Computed values

compound; symmetry; functional; remark; result
orthorhombic Cs₂SnBrI₃; Immm, orthorhombic; DFT-PBEsol; doubtful: two programs disagree under PBEsol; "average high-frequency dielectric constant 5.876; long-wavelength index of refraction (isotropic average) 2.424"
CuGaSTe; I212121; DFT-r2SCAN; doubtful; "average high-frequency dielectric constant 9.776; average κ_L at room temperature 5.466 W/m·K; mean phonon thermal conductivity κ_ph at room temperature, excluding phonon-isotope scattering 5.525 W/m·K; long-wavelength index of refraction (isotropic average) 3.127"